Simulation summary

rev-vdW-DF2 predicts that H atom on the mixed Co/Si-terminated CoSi(100) surface bearing 6.8 CH₃/nm² (1.17 nm² of surface per periodic cell) has a nearest surface Co distance from adsorbate H of 1.61 Å.